Q: What does r2SCAN meta-GGA give for PtNiSi3 (P-3m1)?
A: The calculated density is 7.86 g/cm^3, the energy above the lowest-energy combination of other phases is 17 meV per atom, the atomisation energy per atom is 5.33 eV atom⁻¹ and the electronic density of states at the Fermi level N(EF) is 0.25 per eV per atom.

Task: estimate the r2SCAN meta-GGA result for the (2-11) surface plane of OsSi2P4 (P1) (remark: may be polar).
Answer: specific surface energy 1.4 J m-2

Q: What does r2SCAN meta-GGA give for the (001) surface plane of Zn2Ni9W (I4/mmm)?
A: The Ead (intact N2, r2SCAN) is -0.67 eV.

Task: estimate the HSE06 hybrid DFT result for Cd9In14GeS32 (R3m).
Answer: calculated band gap Eg 0.8 eV

Task: estimate the r2SCAN meta-GGA result for RuCa3O (Pm-3m).
Answer: calculated density 3.84 g/cm^3, energy above the lowest-energy combination of other phases 265 meV per atom, atomisation energy per atom 4.10 eV atom⁻¹ and electronic density of states at the Fermi level N(EF) 0.23 per eV per atom

Task: estimate the HSE06 hybrid DFT result for YOCl (Pmmn).
Answer: calculated Eg^dir 6.59 eV and calculated band gap including spin-orbit coupling 6.58 eV

Task: estimate the r2SCAN meta-GGA result for the (103) surface plane of MgYLaO4 (I4mm).
Answer: specific surface energy 0.9 J m-2

Task: estimate the r2SCAN meta-GGA result for Al4Co2Fe (I4/mmm).
Answer: cell volume per atom 13 Å³ per atom

Q: What does r2SCAN meta-GGA give for ZrSc2Ge3 (Pnma)?
A: The G is 65 GPa and the Young modulus is 163 GPa.

Q: What does r2SCAN meta-GGA give for IrTiGe (Pnma)?
A: The G is 82 GPa and the Young modulus is 217 GPa.

Task: estimate the HSE06 hybrid DFT result for ZnSrO2 (Pnma).
Answer: HSE06 conduction-band complexity factor 1, me* (HSE06, lightest direction) 0.32 mₑ, largest principal electron effective mass (HSE06) 0.39 mₑ, min[E_CB2(k) − E_CB1(k)] for k near the CBM (HSE06) 1.37 eV, assured electron complexity factor (HSE06) 1 and assured electron density-of-states effective mass (HSE06) 0.35 mₑ

Task: estimate the r²SCAN+U result for RuTi2O6 (P4_2/mnm).
Answer: net spin moment 0.0 μB/atom

Q: What does r²SCAN+rVV10 give for LaRbGeSeS3 (P2_1)?
A: The area-weighted mean surface energy from the Wulff construction is 0.36 J m-2 and the formation energy of a 5 nm nanoparticle is -1.419 eV atom⁻¹.

Q: What does r2SCAN meta-GGA give for the (010) surface plane of triclinic WCuO4 (on: cation)?
A: The H2O adsorption energy at a metal or metalloid cation site is -0.84 eV, the NH3 adsorption energy at a metal or metalloid cation site is -1.20 eV and the cation-site adsorption energy of H2O relative to that of NH3 is 0.35 eV.

Task: estimate the HSE06 hybrid DFT result for InSbO4 (P2_1/c).
Answer: calculated Eg^dir 2.81 eV and calculated band gap including spin-orbit coupling 2.81 eV

Task: estimate the r2SCAN meta-GGA result for a dilute Cu dopant in GaOs4Hf3 (Im-3m).
Answer: Cu solution energy E_sol 0.64 eV, heat of solution of copper at its solubility limit 0.64 eV, volume change per Cu solute atom -0.1 Å^3 and change in heat of solution ΔH_sol on going from the elemental reference to saturation 0.00 eV

Q: What does r2SCAN meta-GGA give for LuCs2F5 (Cmcm)?
A: The calculated band gap Eg is 5.8 eV.

Task: estimate the r²SCAN+rVV10 result for AlKTeSe (C2/c).
Answer: bulk modulus B0 24 GPa

Q: What does vdW-DF-cx give for TaSeBr (C2/m)?
A: The calculated density is 8.18 g/cm^3, the energy above the lowest-energy combination of other phases is 14 meV per atom and the electronic density of states at the Fermi level N(EF) is 0.30 per eV per atom.

Q: What does r2SCAN meta-GGA give for InNbTaC (P-3m1)?
A: The formation energy is -0.4 eV atom⁻¹.

Q: What does r2SCAN meta-GGA give for AgPbZn2As3O12 (C2/c)?
A: The calculated density is 5.70 g/cm^3, the energy above the lowest-energy combination of other phases is 38 meV per atom and the atomisation energy per atom is 3.97 eV atom⁻¹.

Task: estimate the r²SCAN+rVV10 result for PtMgTe (F-43m).
Answer: calculated band gap Eg 0.0 eV

Q: What does r²SCAN, from the Fermi surface give for Ir2TcW (Ama2)?
A: The average Drude plasma frequency is 3.94 eV.

Q: What does r2SCAN meta-GGA give for the (201) surface plane of Rh5FeSm2B2 (P4/mbm)?
A: The specific surface energy is 1.5 J m-2.

Q: What does r2SCAN meta-GGA give for Ca3TeO6 (R3)?
A: The cell volume per atom is 13 Å³ per atom.

Q: What does r²SCAN+rVV10 give for HfCr2O8 (P-1)?
A: The cell volume per atom is 15 Å³ per atom.

Task: estimate the r²SCAN+rVV10 result for the (310) surface plane of Ru2BiCa2O7 (Cmc2_1).
Answer: specific surface energy 1.3 J m-2

Task: estimate the r²SCAN+U result for MoWO6 (P2/m).
Answer: calculated density 5.67 g/cm^3 and energy above the lowest-energy combination of other phases 18 meV per atom

Task: estimate the r²SCAN+rVV10, against HSE06's band edges result for hydrogen in an interstitial position in NbTeI3 (P2/c).
Answer: donor ionization energy ΔED from the conduction band edge 0.82 eV, acceptor level position above Ev 0.71 eV and trap depth of the deepest defect level, relative to the nearest band edge 0.51 eV

Q: What does r²SCAN+rVV10 give for Ga4LiAs3Se2 (I-4m2)?
A: The hydrogenic donor binding energy is 12.1 meV, the effective Bohr radius of a hydrogenic donor is 54.3 Å and the effective static dielectric constant seen by a point charge is 10.9.

Task: estimate the r2SCAN meta-GGA result for PtGa (P213).
Answer: bulk modulus B0 192 GPa

Task: estimate the HSE06 hybrid DFT result for witherite (BaCO3) (Pnma).
Answer: calculated Eg^dir 6.27 eV